Computed values

compound, symmetry, case, method, remark, result, experimental value
PbC₅, P3m1, -, PET-MAD-S 1.6 (machine-learned potential), -, lowest optical phonon at the zone centre (negative if imaginary) 63.93 cm⁻¹, -
lanarkite-type dilead molybdate, -, -, PBEsol, -, lowest optical phonon at the zone centre (negative if imaginary) 27.25 cm⁻¹; mean electronic relative permittivity 4.774; long-wavelength refractive index (mean over directions) 2.185, refractive index 2.226 (mean index)
In2Cu, Fm-3m, -0.8% uniaxial strain along [001], PET-OMat-S (machine-learned potential), -, lowest optical phonon at the zone centre (negative if imaginary) 110.7 cm⁻¹, -
ZrTiNi2, Pm, -, PET-OMat-S (machine-learned potential), doubtful, lowest optical phonon at the zone centre (negative if imaginary) 131.8 cm⁻¹, -
In₃ScAl₂N₆, P31m, -, r2SCAN, -, lowest optical phonon at the zone centre (negative if imaginary) 137.0 cm⁻¹; mean electronic relative permittivity 5.815; long-wavelength refractive index (mean over directions) 2.411, -
GeSi₃, P3m1, "(0001) plane strained biaxially by +3%, remaining dimensions unchanged", PBE, -, lowest optical phonon at the zone centre (negative if imaginary) 88.24 cm⁻¹, -
Sb2Te3, R-3m, +1.5% uniaxial strain along [11-20], PBE+D3(BJ), -, lowest optical phonon at the zone centre (negative if imaginary) 52.09 cm⁻¹, -
elpasolite CLLC, Fm3̄m, keeping the Cs₂LiYCl₆ lattice, PBE, -, lowest optical phonon at the zone centre (negative if imaginary) 20.43 cm⁻¹; mean electronic relative permittivity 2.962, -
Ru₂PtIrSi₄, Pm, -, MACE-MPA-0 (machine-learned potential), -, lowest optical phonon at the zone centre (negative if imaginary) 80.10 cm⁻¹, -
KNa₄AgSb₂, R3̄m, -, SevenNet-0+D3(BJ) (machine-learned potential), -, lowest optical phonon at the zone centre (negative if imaginary) 36.41 cm⁻¹, -
AgCuAl2, Pmm2, -, EAM (force field), doubtful: it relaxed to a cell whose proportions differ from the given one's by over 8%, lowest optical phonon at the zone centre (negative if imaginary) 101.7 cm⁻¹, -
RuFe3Si4, R3, "+1% biaxial strain in the (0001) plane, other dimensions held", PBEsol, -, lowest optical phonon at the zone centre (negative if imaginary) 184.4 cm⁻¹, -
Be₄Se₃S, P4̄3m, "(111) plane strained biaxially by -3%, remaining dimensions unchanged", GFN1-xTB (tight binding), -, lowest optical phonon at the zone centre (negative if imaginary) 168.4 cm⁻¹, -
ferroelectric sodium nitrite, -, "under uniaxial strain of +1.6% in the [010] direction, other dimensions fixed", CHGNet 0.3.0 (machine-learned potential), doubtful: it relaxed to a cell whose proportions differ from the given one's by over 8%, lowest optical phonon at the zone centre (negative if imaginary) 67.36 cm⁻¹, -
GeGa₂Te₄, I4̄m2, -, SevenNet-0 (machine-learned potential), -, lowest optical phonon at the zone centre (negative if imaginary) -50.55 cm⁻¹, -
MgSnSi2O7, C2, -, SevenNet-l3i5 (machine-learned potential), -, lowest optical phonon at the zone centre (negative if imaginary) 90.35 cm⁻¹, -